| Formula | Symmetry | Case | Functional | Remark | Result |
|---|---|---|---|---|---|
| niobium phosphide (NbP) | I4₁md | - | RPBE//rev-vdW-DF2 | not checked against measurements | harmonic enthalpy of formation at 298 K (from solid Nb and black phosphorus) -1.011 eV/atom |
| adsorbed CNC(CH₂)NC on Rh(111) with preadsorbed O at 9.9 atoms/nm² | - | periodic surface cell of 1.01 square nanometres | rev-vdW-DF2 | the layer rearranges into a higher form than its reference, and a lower one may exist; the search may have missed a lower arrangement of the layer | shortest bond from adsorbate C to surface Rh 1.87 Å; longest C-N bond length within the adsorbate 1.41 Å; C-C bond length within the adsorbate 1.35 Å; C-H bond length within the adsorbate 1.09 Å |
| the gas-phase ion-pair formation e⁻ + Si(OMe)3(O2CH) → Si(OMe)2(O2CH)⁺ + OCH3⁻ + e⁻ | - | - | B2GP-PLYP-D3(BJ)//ωB97X-D3(BJ) | not checked against measurements | thermochemical threshold energy at 0 K 9.50 eV |
| amorphous In-Ga-Zn oxide (In:Ga:Zn = 2:1:1) | - | O atom (bonded to 2 In and 1 Ga; 3.93 Å from the defect) at interstitial H (charge -1; as a hydroxyl; nearest metals In at 2.7 Å, In at 2.8 Å, In at 2.9 Å, Ga at 2.9 Å and Ga at 2.9 Å) | HSE06 on r2SCAN geometries | such values missed their lab check; a learned potential made the glass; metals trap two of the electrons, and in HSE06 such forms are almost never as stable as charge +1; includes a lasting rearrangement of the glass | quadrupole coupling C_Q of ¹⁷O 3.68 MHz |
| isolated neutral N–Kr diatomic system | - | lowest potential curve found, separated-atom asymptote set to zero | scalar-relativistic Hartree-Fock | not checked against measurements | interaction energy (0.9 Å apart) 77.90 eV; interaction energy (1 Å apart) 48.20 eV; interaction energy (1.1 Å apart) 30.44 eV; interaction energy (1.2 Å apart) 19.88 eV; interaction energy (1.3 Å apart) 13.62 eV; interaction energy (1.4 Å apart) 9.902 eV |
| CdI2-type hafnium disulfide | - | Ge-for-Hf substitution (GeHf) | r2SCAN+rVV10 | - | unpaired electrons (charge +2) 0.0; unpaired electrons (charge 0) 0.0; unpaired electrons (charge -1) 1; unpaired electrons (charge -2) 0.0; local moment on the Ge atom (charge -1, in its PAW sphere) 0.19 μB |
| HF₂⁻ attack on the germanium model cluster GeH(GeH₃)F-H in water with cleavage of the Ge–H bond | - | direct mechanism with no adduct intermediate, 3 additional explicit waters, etchant concentration 1 mol/L | ωB97M-V/SMD//B3LYP-D4 | this method missed its lab check | electronic energy of the reactant complex relative to the separated reactants -33.1 kJ/mol; electronic energy of the transition state relative to the separated reactants (Ge-F forms, Ge-O forms, Ge-H breaks and 2 H transfers) 71.1 kJ/mol; electronic energy of the product complex relative to the separated reactants -52.5 kJ/mol |
| single He atom on pristine freestanding graphene | - | - | transition-state theory on HSE06-D3(BJ) on r2SCAN+rVV10 geometries | not checked against measurements; rough, by a factor of ten or more; no tunnelling | log10 of the rate of crossing the barrier through the sheet in s⁻¹ (per opening, from the gas at 1 bar, 25 °C) -171.4; log10 of the rate of crossing the barrier through the sheet in s⁻¹ (per opening, from the gas at 1 bar, 400 °C) -72.4 |
| SrPb | Cmcm | at the r2SCAN equilibrium geometry, lattice constants ordered c < a < b | HSE06 + Boltzmann transport with a constant mean free path | not checked against measurements | transverse orbital magnetoresistance Δρ/ρ (averaged over three axes, with field times mean free path at 100 T nm) 1.2 %; transverse orbital magnetoresistance Δρ/ρ (averaged over three axes, with field times mean free path at 1000 T nm) 39 %; longitudinal orbital magnetoresistance Δρ/ρ (averaged over three axes, with field times mean free path at 100 T nm) 0.63 %; longitudinal orbital magnetoresistance Δρ/ρ (averaged over three axes, with field times mean free path at 1000 T nm) 9.2 % |
| gallium phosphide (GaP) | - | vacancy-assisted diffusion of substitutional Ge on Ga sites, path: the lowest for long-range travel, charge -2 | r2SCAN | it may have changed its form; not checked against measurements | migration barrier at -2% biaxial strain in the (001) plane in the most favourable orientation 2.132 eV |
| cyclo[CH(CH(CH3)2)CH2CH2CH(CH3)CH2CH2] adsorbed on Ru(10-15) | - | - | rev-vdW-DF2 | this method missed its lab check on binding energies | harmonic free energy of adsorption at 10 Pa (200 °C) -0.08 eV; harmonic free energy of adsorption at 10 Pa (300 °C) 0.20 eV; harmonic free energy of adsorption at 10 Pa (400 °C) 0.46 eV |
| nitrogen substituting for oxygen in amorphous InGaZnO₄ with a low density of 4.75 g/cm³ | - | O site, pre-defect nearest-neighbor distances 1.84 Å (Ga), 2.02 Å (Ga), 2.25 Å (In), 2.35 Å (Zn) | HISS | a learned potential made the glass; not checked against measurements, and a related check on crystals missed; a single hole may be bound too weakly; one site in one model | transition level below conduction band (+1/0) 1.34 eV; transition level below conduction band (0/-1) 1.10 eV; transition level above valence band (+1/0) 2.06 eV; transition level above valence band (0/-1) 2.30 eV |